DFT results

According to r²SCAN+rVV10 with HSE06 band edges, RuAl(110)/BaO-terminated cubic perovskite-type BaZrO₃(001) has an electron barrier of 1.60 eV.